First-principles data

## a vacancy of Mo beside O on Te's site in free-standing monolayer 2H-MoTe2
r2SCAN+rVV10 results
remark: not checked against measurements
pairing energy (neutral pair from neutral constituents, > 0 is attractive): 0.33 eV

## Pt2Si (I4/mmm), free-standing 0.61 nm thick (112) film, 3 atomic layers
r2SCAN meta-GGA results
remark: not checked against measurements
energy per atom relative to the bulk crystal at 0 K: 0.474 eV per atom
excess energy per unit nominal surface area at 0 K: 1.50 J/m²

## CH3OH adsorbed on the (211) surface of iridium precovered with 1.6 hfac per nm², 1.82 nm² cell, hfac: hexafluoroacetylacetonate
rev-vdW-DF2 results
r(C–H) within the adsorbate: 1.10 Å

## fluorinated monoclinic HfO2(-111) surface (18.3 F/nm²), N atom (bonded to 2 H and N, and to Hf of the surface; donating an H bond to F; one of 2 alike) of intact adsorbed N2H4, surface concentration Γ = 0.76 nm⁻²
r2SCAN ΔSCF on r2SCAN+rVV10 geometries results
remark: its lab check passed, but had no case like this; the surface is metastable, as it has a lower form; a bond of the surface opens
N 1s BE (vs. E_vac of the adsorbate-free surface, one-point calibration to experiment): 407.82 eV

## a regular Hf atom (as a self-trapping site) near the interface of HfO2/SiO2 on Si0.75Ge0.25(001) strained to Si, 0.7 Å into the amorphous SiO2 from interface 2, the first interface of SiO2 with HfO2, at a site bonded to 5 O
r2SCAN meta-GGA results
remark: one site in one model; shallow levels aren't counted
charge state stable throughout the band gap of Si0.75Ge0.25: 0.00 e

## β-Si3N4(0001) with respective NH2 and NH surface densities of 6.0 and 6.0 nm⁻², reaction Si-N-H* + BCl3 → Si-N-BCl2* + HCl (next cycle's ligand exchange; following N-H* + SiCl4 → N-SiCl3* + HCl and then N-SiCl3* + NH3 → N-SiCl2(NH2)* + HCl and then N-SiCl2(NH2)* + NH3 → N-SiCl(NH2)2* + HCl and then N-SiCl(NH2)2* + NH3 → N-Si(NH2)3* + HCl; the grafted Si is bonded to one NH of the surface), in-plane supercell area of 1.50 nm²
HSE06-D3(BJ)//r2SCAN+rVV10 with a CCSD(T) cluster correction results
remark: r2SCAN+rVV10 missed its lab check on barriers
ΔE‡ relative to the adsorbed reactants: 1.12 eV
energy of the transition state with respect to the infinitely separated reactants: -0.70 eV
backward activation energy from the adsorbed product complex: 0.25 eV
largest energy rise from any state to any later state along the reaction coordinate, including product desorption: 1.12 eV

## short-circuited W(110)/wurtzite AlN(0001)/W(110) capacitor, 8 cation planes thick, bcc W strained to fit the film, abrupt single-domain model, polarized from bottom to top, with one N vacancy in the outermost layer at the top interface, one per 42 Å², neutral cell, planes counted from the interface that the polarization points away from
r2SCAN+rVV10 results
remark: not checked against measurements
average atoms-in-molecules (AIM) charge per cation in cation layer 7: 2.26 e
average atoms-in-molecules (AIM) charge per cation in cation layer 8: 1.92 e

## α-cristobalite SiO2(101) at a hydroxyl coverage of 4.9 nm⁻² (one OH per silanol Si), reaction Ge-O-H* + GaMe3 → Ge-O-GaMe2* + CH4 (next cycle's ligand exchange; following O-H* + GeCl4 → O-GeCl3* + HCl and then O-GeCl3* + H2O → O-GeCl2(OH)* + HCl and then O-GeCl2(OH)* + H2O → O-GeCl(OH)2* + HCl and then O-GeCl(OH)2* + H2O → O-Ge(OH)3* + HCl; the grafted Ge is bonded to one O of the surface), in-plane supercell area of 1.63 nm²
transition-state theory on HSE06-D3(BJ)//r2SCAN+rVV10 with a CCSD(T) cluster correction results
remark: r2SCAN+rVV10 missed its lab check on barriers
lg(k/s⁻¹) for passage over the barrier from the adsorbed state at 300 °C: 5.4
lg(k/s⁻¹) for passage over the barrier from the adsorbed state at 400 °C: 6.5

## CH3CH(CH3)OH* → CH3CH(CH2)OH* + H* on acac-precovered Ru(0001) (2.5 acac/nm²), 1.59 nm² cell, acac: acetylacetonate
harmonic transition-state theory on rev-vdW-DF2 results
remark: this method missed its lab check on clean surfaces' barriers; may be too fast, as any rise to the separated fragments isn't counted
log₁₀ of the forward rate constant k_f (s⁻¹) at 200 °C: 4.0
log₁₀ of the forward rate constant k_f (s⁻¹) at 300 °C: 5.5
log₁₀ of the forward rate constant k_f (s⁻¹) at 400 °C: 6.5

## unsupported 6-cation-layer (001) slab cleaved from ferroelectric o-Hf0.5Zr0.5O2 (Pca21), polar axis ∥ c, Hf–Zr alternating planes, 1×2 cell, 2(OH⁻ on +P face + H⁺ on −P face), 2 Ga on Hf and 1 V_O per 53 Å² cell, dopants at the −P surface, in its outermost cation layer
PBEsol on r2SCAN+rVV10 geometries results
remark: not checked against measurements; includes a lasting rearrangement of the host; sensitive to the arrangement of H
change in vacuum-level offset upon doping (positive-polarization face minus negative-polarization face): 0.02 eV

## hydrogenated amorphous silicon-carbon alloy (a-SiC:H) with 42 at.% H (model composition Si40C44H60), reaction Si-C + HBr → Si-Br + H-C of one molecule with one Si-C bond, at one 1.88 Å bond picked as typical, with the attacked Si bonded to 3 C and 1 Si, and the leaving C to 2 H and 2 Si at angles of 101°, 113° and 116° to the bond
PBE0-D3(BJ) on r2SCAN+rVV10 geometries results
remark: not checked against measurements; the glass is a bond-switching model
initial-state energy (molecule next to the bond) referenced to the free gas and the bare glass: 1.42 eV

## *CH2NH2 → *CH2NH + *H on the Si/Ti-terminated Ti5Si3(0001) facet
rev-vdW-DF2 results
remark: not checked against measurements; the program warned about an electronic state
reaction energy with each species adsorbed separately: -0.93 eV

## zincblende GaP (No. 216), (Si_Ga–V_Ga) defect complex, charge 0, spin 1, about Cs symmetry, nucleus: P with 4 Ga at 2.36 to 2.39 Å, 3.85 Å from the atom with the most spin, mean of 2 alike
DD-PBE0 on HSE06 geometries results
spin density integrated over the atom's Voronoi cell: 0.040 electrons

## Si DB backed by three C atoms near the interface of SiO2 with the polar faces of 4H-SiC, interface model 3, 0.6 Å into the 4H-SiC from interface 1, the Si face, (0001), of 4H-SiC against SiO2, total charge 0, reaction: Si• + HCl → Si-Cl + H
HSE06 hybrid DFT results
remark: one path at one site in one model; the released atom ends up bonded, not free; not checked against measurements
energy of the initial state with respect to the neutral dangling bond plus free HCl: 0.38 eV
saddle-point energy relative to the neutral dangling bond and HCl at infinite separation: 0.95 eV
relative energy of the final state (zero: separated neutral dangling bond and HCl gas molecule): -1.99 eV

## fluorinated (111) facet of bixbyite In2O3 carrying 3.4 F per square nanometre, reaction In* + 3 F* + 2 THF(g) → In vacancy + InF3(THF)2(g) at a top In atom (originally bonded to 3 O and 3 F), surface area of 1.78 nm² per cell
RPBE//r2SCAN+rVV10 results
remark: not checked against measurements
overall reaction energy, normalized per atom removed: 2.65 eV

## TaB2 (No. 191), migration of the Cl interstitial, highest TS for 3D diffusion, Cl coordination: 2 B, off-lattice host B
r2SCAN meta-GGA results
remark: the real crystal is probably full of vacancies, unlike this ideal one
partial charge on chlorine from Bader analysis: -1.29 e
volume of the Cl atom's Bader basin: 12.8 Å³

## gas-phase dissociative electron attachment e⁻ + PtCpMe3 → PtCpMe2 + CH3⁻
r2SCAN-D4//ωB97X-D3(BJ) results
remark: not checked against measurements
thermochemical threshold at 0 K: 2.19 eV

## loss of one H atom from adsorbed CH2CHCH to the surface, forming CHCHCH* and H*, on Al-terminated Ni2Al3(10-11)
RPBE//rev-vdW-DF2 results
remark: not checked against measurements
reaction energy with each species adsorbed separately: -0.08 eV

## an extra N atom in amorphous Mo2C, in one cell, at the highest saddle of the easiest endless path, with nearby atoms Mo 1.87, Mo 1.98, Mo 2.05 Å away
r2SCAN meta-GGA results
remark: a learned potential made the glass
AIM charge of N: -1.26 e
est. partial vol. of N: 10.2 Å³
largest displacement magnitude among host atoms (on C): 1.51 Å

## amorphous In-Zn oxide (In:Zn = 5:1), In atom (with a share of the trapped electrons; neighbours O at 2.05, 2.19 and 2.34 Å; nearest metal In at 2.97 Å; 2.4 Å from the defect) at interstitial H (charge -1; as a hydroxyl; nearest metals Zn at 2.2 Å, In at 2.4 Å, In at 2.5 Å, In at 2.7 Å and In at 3.1 Å)
r2SCAN meta-GGA results
remark: such values missed their lab check, which had only other elements; a learned potential made the glass; the structure isn't a minimum in HSE06; it may ionize in a larger cell; metals trap two of the electrons, and in HSE06 such forms are almost never as stable as charge +1; includes a lasting rearrangement of the glass
¹¹⁵In quadrupolar coupling constant C_Q: -402 MHz
quadrupolar asymmetry parameter η_Q: 0.49

## clean β-Ga2O3(010) slab, O atom (in O2; bonded to O, and to Ga of the surface; accepting an H bond from O; one of 2 alike) of reacted H2O2 (split into O2 (on Ga) and 2 × H (on O)), surface concentration Γ = 0.73 nm⁻²
r2SCAN ΔSCF on r2SCAN+rVV10 geometries results
remark: its lab check passed, but had no case like this; the surface is metastable, as it has a lower form; other products may be lower
O 1s initial-state shift vs. the substrate line: 0.92 eV

## Sr:ZrO2, tetragonal P42/nmc, 3.12% cation-site substitution with 1.56% compensating and 3.12% additional uncompensated O-site vacancies, fully relaxed Zr31SrO61 supercell, one special quasi-random structure
r2SCAN+rVV10 results
⟨Z*⟩ of Sr: 2.60 e
⟨Z*⟩ of Zr: 5.32 e
⟨Z*⟩ of O: -2.74 e

## 4H-SiC (No. 186), (Be_Si–Mg_Si) defect complex, 4H polytype, charge 0, spin 1, on the hexagonal site of Si and the hexagonal site of Si, about C1 symmetry, nucleus: Si with 4 C at 1.84 to 1.90 Å, 1.87 Å from the atom with the most spin
r2SCAN on HSE06 geometries results
remark: may be spin-contaminated; the isotropic part lacks core polarization
²⁹Si isotropic hyperfine coupling constant: 15.3 MHz
A_dip(²⁹Si) (A∥ = A_iso + 2A_dip): -1.39 MHz

## Ca-substituted Pbca Hf0.75Zr0.25O2 (antipolar orthorhombic), Ca/(all cations) = 3.12%, compensating O vacancy site fraction = 1.56%, fully relaxed Hf23Zr8CaO63 supercell, one special quasi-random structure
r2SCAN+rVV10 results
remark: not checked against measurements
total energy difference with respect to the polar Pca2_1 polymorph: -18.5 meV per formula unit

## the aqueous cleavage of the Si-O bond of SiF-O at a corner of the cube Si8O12, whose other corners bear H (a cluster model of SiO2) by OH⁻, 3 further explicit waters, etchant at 1 mol/L, associative path
ωB97M-V/C-PCM//B3LYP-D4 results
remark: this method missed its lab check
Gibbs energy change ΔG for forming the prereaction complex from the separated reactants at 25 °C: 44.5 kJ mol⁻¹
activation free energy from the separated reactants to the first transition state (Si–O bond formation) at 25 °C: 55.4 kJ mol⁻¹
G_rel of the intermediate (adduct, 25 °C, separated reactants as reference): -37.2 kJ mol⁻¹
free energy of the second transition state (Si–O bond breaking) relative to the isolated reactants at 25 °C: 3.4 kJ mol⁻¹
Gibbs free energy of the product complex relative to the separated reactants at 25 °C: -37.2 kJ mol⁻¹

## rutile SnO2 (No. 136), (N_O–N_O) defect complex, charge +1, spin 1/2, about C1 symmetry, nucleus: O with 3 Sn at 2.06 Å, 3.73 Å from the atom with the most spin
DD-PBE0 on HSE06 geometries results
remark: this charge is never the stable one
¹⁷O isotropic hyperfine coupling constant: -7.81 MHz
¹⁷O dipolar hyperfine coupling T (A∥ = a_iso + 2T): -2.95 MHz
C_Q(¹⁷O): 6.68 MHz
spin density integrated over the atom's Voronoi cell: 0.016 electrons

## C5H5N adsorbed on clean Nb(110), molecularly adsorbed at 0.81 per nm²
rev-vdW-DF2 results
remark: the same calculation in r2SCAN+rVV10 missed its lab check
energy of adsorption, negative when adsorption is favorable: -3.08 eV

## diffusion of subsurface F toward the Mo(100) surface, 10.1 F/nm² adlayer (8 per cell), initial state: weakest-bound atom at its most stable site up to 2.15 Å deep, final state: at its most stable surface site, others adsorbed throughout
RPBE on rescaled rev-vdW-DF2 geometries results
remark: not checked against measurements; a lower route may have been missed; the saddle leads to a state with another adatom moved
overall energy barrier without zero-point correction: 0.00 eV

## gas-phase reaction of Al(CH3CH(CH3)O)(CH3)2 with PH3 to form Al(CH3)2(PH2) and CH3CH(CH3)OH
PW6B95-D3(BJ)//ωB97X-D3(BJ) results
remark: the same calculation in ωB97M-V missed its lab check on activation energies; the saddle lies below the separated products
ΔH‡ (298 K, singlet path, vs. separated reactants): 67.4 kJ mol⁻¹

## 2H-MoSe2, Sc_Mo center
HSE06 hybrid DFT results
remark: less sure for a partly filled d or f shell; not checked against measurements
trap level E_t − E_v (0/-): 0.28 eV
trap depth E_c − E_t (0/-): 1.13 eV
trap level E_t − E_v (-/2-): 0.81 eV
trap depth E_c − E_t (-/2-): 0.61 eV

## InAlP2 (No. 115), Pt_In center, each chemical potential set to the energy per atom of the pure element
rev-vdW-DF2 with HSE06 band edges results
remark: not checked against measurements
formation energy (E_F = E_g/2): 1.35 eV
equilibrium charge state for a mid-gap Fermi level: 0.00 e

## reaction of SiF2(OH)(CH3) with H3PO4 in aqueous solution to form CH4 and SiF2(OH)(OP(O)(OH)2), purely implicit solvation in pure water, undissociated molecules at 1 M
ωB97M-V/C-PCM//B3LYP-D4 results
remark: checked against only a few measurements
ΔG of reaction (25 °C): -74.2 kJ mol⁻¹